Simulation summary

1. underdense amorphous InGaZnO$_{4}$ of density 4.75 g/cm³, O atom (bonded to 3 In; 2.62 Å from the defect) at an O vacancy (charge +2; the missing O was bonded to 2 In and 1 Ga; nearest metals Ga at 2.0 Å, In at 2.4 Å, Zn at 2.8 Å, Ga at 2.8 Å and In at 2.8 Å): LAK on r²SCAN geometries (remark: such values missed their lab check; a learned potential made the glass; includes a lasting rearrangement of the glass) ¹⁷O quadrupole coupling C_Q (eQV_zz/h) 5.43 MHz